Within r2SCAN, ZrAgSn (Pnma) is found to have a d$_{NN}$(Ag–Sn) of 2.71 Å and a d$_{NN}$(Zr–Sn) of 3.04 Å.